[r2SCAN+rVV10] RP-structured Ca5Sn4O13, stress-free (remark: not checked against measurements): ΔE with respect to 4 CaSnO3 in the perovskite structure + 1 CaO in the rock-salt structure = 169.1 meV per formula unit